Computed values

CHGNet 0.3.0+D3(BJ) (machine-learned potential) predicts that a two-dimensional structure of Al₄TeSe₂S (+3% in-plane biaxial strain) (remark: without LO-TO splitting) has a highest zone-center phonon of 385 cm⁻¹. PET-OMAD-S (machine-learned potential) gives trigonal In₂GaSbAs₂ (No. 156) (remark: without LO-TO splitting) a highest zone-center phonon of 238 cm⁻¹.